Computed values

1. gas-phase reaction ZrCp2I2 → ZrCp2I + I: a collision-limit estimate on PBE0-D3(BJ) (remark: not checked against measurements) upper bound on log10(k∞/s⁻¹) at 200 °C -14.1, upper bound on log10(k∞/s⁻¹) at 300 °C -8.7, upper bound on log10(k∞/s⁻¹) at 400 °C -4.9
2. gaseous AlH2(PH3)⁺, cation of: dihydrido(phosphine)aluminium: ωB97M-V//ωB97X-D3(BJ) spin degeneracy of the electronic ground state 1
3. Ca-doped, O-deficient Pca2_1 ZrO2 with Ca on 3.12% of cation sites and O vacancies on 1.56% (charge-compensating) plus 1.56% (uncompensated) of the O sites, stress-free, single Zr31CaO62 special quasirandom structure, collective polarization reversal through the Pbcm intermediate with oxygen crossing the cation planes: PBEsol (remark: not checked against measurements) ferroelectric switching barrier 130.4 meV per formula unit, energy of the polarization-reversed state with respect to the starting state, for a fixed dopant arrangement 7.3 meV per formula unit, spontaneous polarization P_s (half the switched charge along c) 65.2 μC/cm2
4. single S adatom on a freestanding 1T-ZrS2 monolayer: HSE06 (remark: such values missed their lab check) (2+/0) defect level above the top of the valence band 0.32 eV, (2+/0) defect level below the bottom of the conduction band 1.74 eV, vacuum-referenced (+2/0) charge transition level -6.79 eV, (0/2-) defect level above the top of the valence band 1.95 eV, (0/2-) defect level below the bottom of the conduction band 0.11 eV, vacuum-referenced (0/-2) charge transition level -5.16 eV